DFT results

| crystal | symmetry | system | method | remark | result |
|---|---|---|---|---|---|
| beta-ZrSi | Cmcm | neutral Zr vacancy, Zr-rich | DFT (r2SCAN) | - | defect formation energy without geometry optimisation 4.05 eV; change in total magnetization 0.0 Bohr magnetons |
| ordered Cd₀.₂Zn₀.₈S | No. 156 | aluminum on the zinc site, 1b site (1/3, 2/3, 0.7) | r2SCAN with HSE06 band edges | - | (+/0) charge transition level above the VBM 2.52 eV; (+/0) charge transition level below the CBM 0.05 eV |
| 3R-AgRhO₂ | - | erbium on the silver site | r2SCAN with HSE06 band edges | further charges may be stable; 4f levels left out | (2+/+) charge transition level above the VBM 1.82 eV; (2+/+) charge transition level below the CBM 0.29 eV |
| CoBi₃ | No. 14 | neutral cobalt vacancy, cobalt chemical potential at its upper limit | r2SCAN+rVV10 | - | defect formation energy without geometry optimisation 0.04 eV; change in total magnetization 0.5 Bohr magnetons |
| Sc₅SiTe₄ | No. 87 | (110) facet, Te termination above Sc and Te | DFT (r2SCAN) | - | tensile surface stress τ averaged over in-plane directions 1.2 N/m |
| CdAlSbTe | No. 160 | (101̄1) facet, Te termination above Al and, on the other side, Cd termination above Sb | r2SCAN+rVV10 | - | averaged surface energy E_surf 0.72 J m⁻²; average of the principal surface stresses (mean of both faces, tension positive) 0.4 N/m |
| Ba(ClO₃)₂·H₂O | No. 15 | fluorine on the oxygen site, 4e site (0, 0.8, 0.25) | hybrid DFT (HSE06) | further charges may be stable | (+/0) charge transition level above the VBM 3.06 eV; (+/0) charge transition level below the CBM 4.04 eV; (0/-) charge transition level above the VBM 3.61 eV; (0/-) charge transition level below the CBM 3.49 eV |
| HfRh₄Al₃ | No. 166 | (0001) facet, half a plane of Rh termination above Al, Rh, Al, Rh and Hf and, on the other side, half a plane of Rh termination above Al, Rh and Hf | DFT (r2SCAN) | - | averaged surface energy E_surf 2.05 J m⁻²; average of the principal surface stresses (mean of both faces, tension positive) 1.4 N/m |